First-principles data

DFT (r2SCAN) gives tetragonal intermetallic Zr2ZnGa in P4/mmm, tetragonal (in the Zr2ZnAl lattice) a resistivity–mean free path product in the basal plane of 9.203 10⁻¹⁶ Ω m² and a ρλ along the c-axis of 31.99 10⁻¹⁶ Ω m².

DFT (r2SCAN) gives tetragonal scandium titanium phosphide (ScTiP2) in P4/mmm, tetragonal a resistivity–mean free path product in the basal plane of 13.56 10⁻¹⁶ Ω m² and a ρλ along the c-axis of 11.76 10⁻¹⁶ Ω m².

DFT (r2SCAN) predicts that tetragonal intermetallic BaLa2Cu in P4mm, tetragonal has a resistivity–mean free path product in the basal plane of 16.07 10⁻¹⁶ Ω m² and a ρλ along the c-axis of 18.02 10⁻¹⁶ Ω m².

DFT (PBEsol) predicts that tetragonal intermetallic RuIr3 in I4/mmm, tetragonal has a resistivity–mean free path product in the basal plane of 3.878 10⁻¹⁶ Ω m² and a ρλ along the c-axis of 4.037 10⁻¹⁶ Ω m².